Simulation summary

Compound  Space group  Case  Theory  Remark  Result
Pb3CdTe4  R-3m  neutral Te interstitial, 32-atom cell  PBEsol  -  computed ε(lowest unoccupied) − ε(highest occupied) 0.000 eV
AlAs$_{6}$GaIn$_{4}$  No. 1  -  PBE+rVV10L  -  computed ε(lowest unoccupied) − ε(highest occupied) 0.107 eV
Ge3SiC  R3m  Al substituting for Si (site 1 of 2), 1 in 8  vdW-DF-C09  -  computed ε(lowest unoccupied) − ε(highest occupied) 0.000 eV
monoclinic O$_{3}$W  No. 14  neutral Va$_{\mathrm{W}}$ center (site 1 of 2), calculated in a cell of 32 atoms  HSE06  -  computed ε(lowest unoccupied) − ε(highest occupied) 1.569 eV
CGe$_{2}$Si$_{2}$Sn  No. 156  Ga$_{\mathrm{Si}}$ center (next to 4 Ge), 25% Ga doping  LAK  -  computed ε(lowest unoccupied) − ε(highest occupied) 0.000 eV
Ge$_{3}$Si$_{5}$  No. 156  Ga$_{\mathrm{Si}}$ center (site 3 of 5), 1-in-20 replacement  PBEsol  -  computed ε(lowest unoccupied) − ε(highest occupied) 0.000 eV
zinc-blende CdTe  -  Bi$_{\mathrm{Te}}$ center, 1-in-16 replacement  PBE0  doubtful: the step to a band edge, which was taken from another method's bands, may not hold here  computed ε(lowest unoccupied) − ε(highest occupied) 0.715 eV
Ge$_{3}$N$_{8}$Si$_{2}$Sn  No. 6  C$_{\mathrm{N}}$ center (site 7 of 8), 1-in-16 replacement  HSE06@PBE  -  computed ε(lowest unoccupied) − ε(highest occupied) 1.886 eV; total spin magnetic moment of the cell 1 μB; highest spin moment of any atom 0.237 μB
hexagonal GeSb$_{4}$Te$_{7}$  No. 164  -  rev-vdW-DF2  -  computed ε(lowest unoccupied) − ε(highest occupied) 0.102 eV
Hg$_{2}$SeTe$_{2}$Zn  No. 119  P$_{\mathrm{Te}}$ center, 10% P doping  PBE  -  computed ε(lowest unoccupied) − ε(highest occupied) 0.000 eV
As$_{2}$GaIn$_{3}$P$_{2}$  No. 115  -  PBE+D3  -  computed ε(lowest unoccupied) − ε(highest occupied) 0.129 eV
Sn3PbSe4  Pm-3m  neutral Se vacancy (next to 6 Sn), 32-atom cell  r2SCAN  -  computed ε(lowest unoccupied) − ε(highest occupied) 0.000 eV